Simulation summary

optB88-vdW on rev-vdW-DF2 geometries gives an ordered monolayer of the phosphonic acid C4H11O3P (R-PO(OH)2 → RPO3H* + ½ H2, R = butyl) on bare Cu(111) (4.55 molecules per nm², 1 per cell) (remark: this kind of calculation missed its lab check; such changes were mostly too negative; noisy by about 0.05 eV) a change in work function on coating of -1.12 eV.

r²SCAN+rVV10 on rev-vdW-DF2 geometries gives an ordered monolayer of the carboxylic acid C9H18O2 (R-COOH → RCOO* + H*, R = octyl, H* on a surface anion) on alpha-phase Al2O3 with a clean exposed (0001) plane (grafting density 3.41 molecules/nm², 2 per simulation cell) (remark: this kind of calculation missed its lab check; such changes were mostly too negative) a change in work function on coating (the step in the vacuum level, with no band bending) of -0.75 eV.

optB88-vdW on rev-vdW-DF2 geometries gives an ordered monolayer of the phosphonic acid C2H7O3P (R-PO(OH)2 → RPO3H* + H*, R = ethyl, H* on a surface anion) on clean (101) facet of anatase-phase TiO2 (grafting density 3.45 molecules/nm², 2 per simulation cell) (remark: this kind of calculation missed its lab check; such changes were mostly too negative) a change in work function on coating (the step in the vacuum level, with no band bending) of -1.52 eV.

rev-vdW-DF2 gives an ordered monolayer of the amine C8H19N (R-NH2 → RNH2*, R = octyl) on clean Mo(110) single-crystal surface (grafting density 4.09 molecules/nm², 2 per simulation cell) (remark: this kind of calculation missed its lab check; such changes were mostly too negative) a change in work function on coating of -2.44 eV.